PBEsol gives Si: silicon with 1 Pd and 2 H added, and 1 Si removed, in charge state −1, structure 8c1053 an energy referenced to the starting point of -0.99 eV.
r2SCAN gives the (001) surface plane of AcPdN (P42/mmc) a surface energy σ of 0.99 J m-2.